Crystal & Case & Method & Remark & Result \\
\hline
amorphous SiO2 with 4.1 OH per nm² & MoCl5 adsorbed on a full inhibitor layer of methanesulfonic acid (bound by MeSO3H + OH* → CH3SO3* + H2O; 3.4 per nm²), 1.45 nm² cell, gas at 10 Pa & transition-state theory on optB88-vdW//r2SCAN+rVV10 & not checked against measurements; one patch of a glass that a learned potential made; the slab has a lower form; with estimated vibrations & log10 θeq of the intact molecule at 400 °C, neglecting reactions -7.8 \\
bare W(110) surface & Mo(CO)6 adsorbed on a full inhibitor layer of 1,3-dimethylimidazol-2-ylidene (bound by IMe → C5H7N2* + ½ H2; 3.4 per nm²), 1.48 nm² slab cell, gas phase at 10 Pa & transition-state theory on rev-vdW-DF2//r2SCAN+rVV10 & not checked against measurements; with estimated vibrations & log10 θeq of the intact molecule at 250 °C, neglecting reactions -9.1 \\
bare Ru(0001) & NH3 adsorbed on a full inhibitor layer of acetylacetone (enol) (bound by Hacac → C5H7O2* + ½ H2; 2.5 per nm²), 1.57 nm² cell, gas at 10 Pa & transition-state theory on optB88-vdW//r2SCAN+rVV10 & r2SCAN+rVV10 missed its lab check on layers' densities and losses & log10 θeq of the intact molecule at 250 °C, neglecting reactions -7.6 \\
bare Cu(111) surface & HfCl4 adsorbed on a full inhibitor layer of butyl(dimethylamino)dimethylsilane (bound by SiMe2(nBu)(NMe2) → SiC8H20N* + ½ H2; 1.3 per nm²), less one molecule per cell,, 1.48 nm² slab cell, gas phase at 10 Pa & transition-state theory on r2SCAN+rVV10 & not checked against measurements; with estimated vibrations & log10 θeq of the intact molecule at 250 °C, neglecting reactions 0.0 \\